Calculated properties

[r2SCAN+rVV10] α-cristobalite SiO2(101) slab bearing 4.9 single silanols (≡Si-OH) per square nanometer of surface, band of the Si-O stretch of OH bonded to Si (mixed with the bend of OH bonded to Si; motion of the slab's own bonds; 5 modes per cell) at the reacting site after the step Hf-O-H* + AlMe3 → Hf-O-AlMe2* + CH4 (earlier: HfCl4 binds at O-H and loses Cl as HCl, then H2O replaces the grafted group's Cl with OH, releasing HCl (three times)), 1.6 nm² cell (remark: not checked against measurements; the product may have lower forms): surface-normal component of the infrared intensity per cell = 200 km/mol
[rev-vdW-DF2//r2SCAN+rVV10] EtOH adsorbed on fluorinated monoclinic ZrO2(001), with 7.5 bridging F per nm², coverage 0.93 per nm², intact (remark: not checked against measurements): adsorption energy (negative if bound) = -1.31 eV
[HSE06] diamond-cubic Ge in Fd-3m, #227, substitutional P dopant paired with a Ge vacancy, net spin 1 μB at charge 0 and 0 μB at charge -1 (remark: the spin is unsure; depends on the cell's size): acceptor level (0/−) above E_v = 0.16 eV, acceptor level (0/−) below E_c = 0.63 eV
[r2SCAN on HSE06 geometries] monoclinic HfO2, Tc dopant on a Hf site, charge 0, spin 3/2, about C1 symmetry, nucleus: Tc with 6 O at 1.93 to 2.16 Å, part of the defect and with the most spin (remark: not checked against measurements): e²qQ/h of ⁹⁹Tc = -10.0 MHz
[r2SCAN+rVV10] Si(100)-(2×1), with one H on each dimer atom, etch step (*Si)2SiI2 → the surface without it + SiI2(g) (SiI2 leaving; once the site has reacted with 1 HI), 1.18 nm² cell (remark: its k-points omit Γ, so the gap may be too wide): vacuum-referenced highest occupied eigenvalue of the slab prior to the step = -5.34 eV, slab conduction band minimum (CBM) including surface states, relative to vacuum, before reaction = -3.60 eV, vacuum-aligned highest occupied level of the product slab, free of gaseous products = -5.36 eV, E_LUMO of the reacted slab (E_vac = 0, any gas product removed) = -4.34 eV
[LDA] a (001) superlattice of anatase TiO2 and HfO2, 5 and 1 cation planes in turn, stress-free, space group C2221, the ideal anatase cell's axes a ≤ b, single domain at 0 K and fixed strain (remark: the same calculation in r2SCAN+rVV10 missed its lab check; functionals disagree on whether it's polar): orientationally averaged static dielectric constant = 64.2, cross-plane static dielectric constant κ = 21.6, static dielectric constant ε_0 in the a direction = 85.5, static dielectric constant along b = 85.5, static k value in the c direction = 21.6
[r2SCAN+rVV10 on rescaled r2SCAN geometries] TiB2 in P6/mmm, #191, Cl at a vacancy trap on the Ti sublattice, Cl next to 6 B and 2 Ti, including the vacancy's formation, Cl taken from HCl with release of H2, removed Ti referred to the pure element (remark: not checked against measurements): solution energy E_sol excluding zero-point energy = 11.30 eV, energy of solution corrected for zero-point vibrations using r2SCAN frequencies = 11.30 eV
[HSE06 on r2SCAN+rVV10 geometries] 2H-MoSe2 (P63/mmc) with I on 6.25% of the Se sites (2.0×10²¹ cm⁻³), bulk layered crystal, periodic array of neutral dopants, at the undoped r2SCAN+rVV10 lattice, no spin-orbit coupling (remark: not checked against measurements; its carriers are neither clearly free nor bound): E_c(0.25 of K→H) − E_CBM in the undoped host = 0.171 eV, depth of the valence valley at K below the valence band edge in the undoped host = 0.274 eV, doping-induced change in the K valence valley depth beneath the valence band top = -0.019 eV
[HSE06 on r2SCAN geometries] amorphous In-Ga oxide (In:Ga = 1:2), Ga atom (bonded to 4 O; 3.16 Å from the defect) at interstitial H (charge +1; as a hydroxyl; nearest metals Ga at 2.4 Å, In at 2.6 Å, Ga at 3.1 Å, Ga at 3.2 Å and In at 3.2 Å) (remark: such values missed their lab check; a learned potential made the glass; includes a lasting rearrangement of the glass): ⁷¹Ga C_Q = 14.3 MHz
[HSE06 on r2SCAN geometries] a-InGaZnO (In:Ga:Zn = 3:2:1), O atom (bonded to 3 In; 2.89 Å from the defect) at an O vacancy with two H 2.1 and 4.1 Å away (charge +2; as one H on metal and a hydroxyl; the missing O was bonded to 1 In and 2 Ga; the metals nearest to the vacant site are Ga at 2.4 Å, In at 2.5 Å, Ga at 2.6 Å, In at 3.2 Å and In at 3.3 Å) (remark: such values missed their lab check; a learned potential made the glass): NQCC C_Q for ¹⁷O = 4.94 MHz
[LAK on r2SCAN geometries] underdense amorphous InGaZnO4 of density 5.53 g/cm³, O atom (bonded to 2 In and 2 Ga; 3.28 Å from the defect) at an O vacancy with one H 2.6 Å away (charge -1; as H on metal; the missing O was bonded to 2 In and 1 Zn; the metals nearest to the vacant site are In at 1.5 Å, In at 1.9 Å, Zn at 3.3 Å, Zn at 3.4 Å and Zn at 3.5 Å) (remark: such values missed their lab check; a learned potential made the glass; the structure isn't a minimum in HSE06; metals trap two of the electrons, and in HSE06 such forms are almost never as stable as charge +1): NQCC C_Q for ¹⁷O = 2.20 MHz
[harmonic transition-state theory on optB88-vdW//rev-vdW-DF2] elementary step cyclo[C(CH2)CCCHCH(O)]* → cyclo[C(CH)CCCHCH(O)]* + H* on the Ir(100) surface (remark: the same calculation in rev-vdW-DF2 missed its lab check on barriers): log₁₀ of the forward rate constant k_f (s⁻¹) at 200 °C = 4.2, log₁₀ of the forward rate constant k_f (s⁻¹) at 300 °C = 5.8, log₁₀ of the forward rate constant k_f (s⁻¹) at 400 °C = 6.9, lg(k_rev/s⁻¹) at 300 °C, site-normalised, unit coverages = 7.6
[transition-state theory on HSE06-D3(BJ)//r2SCAN+rVV10] clean Si0.5Ge0.5(001)-(2×1), coherently strained to the Si lattice constant (−2.0%), reaction S (adatom) + Si (top layer) → S (top layer) + Si (adatom) (an adatom's exchange into the top layer), 2.36 nm² cell (remark: not checked against measurements; its electronic state is in doubt; one random arrangement of the alloy; this method's largest rise lies between other states): log10 k (k in s⁻¹) at 400 °C = 0.6, log10 k (k in s⁻¹) at 600 °C = 3.5, log10 k (k in s⁻¹) at 800 °C = 5.3, log10 k (k in s⁻¹) at 1000 °C = 6.5
[r²SCAN] amorphous In-Ga-Zn oxide (In:Ga:Zn = 1:3:6), Zn atom (bonded to 5 O; 2.70 Å from the defect) at interstitial H (charge -1; as a hydroxyl; nearest metals Zn at 2.6 Å, Zn at 2.6 Å, Zn at 2.6 Å, Ga at 2.7 Å and Zn at 2.7 Å) (remark: such values missed their lab check; a learned potential made the glass; metals trap two of the electrons, and in HSE06 such forms are almost never as stable as charge +1; includes a lasting rearrangement of the glass): ⁶⁷Zn NMR quadrupolar coupling parameter C_Q = -14.1 MHz, quadrupolar asymmetry = 0.48
[HSE06-D3(BJ) on r2SCAN+rVV10 geometries] bilayer of GaSe-type GaInS2 (S-In-Ga-S from the bottom) on ZrS2 in AbC BccB stacking, sites lettered from the bottom, anions in capitals, strained to a common lattice (remark: not checked against measurements; sensitive to the layer spacing, which this method didn't relax): energy relative to AbC AbbA stacking = 16.98 meV per unit cell
[PBEsol on r2SCAN geometries] OsAl in Pm-3m, #221, Ru dopant on an Os site (remark: not checked against measurements): dissolution energy of Ru with elemental bulk Ru and Os as reference states = -0.54 eV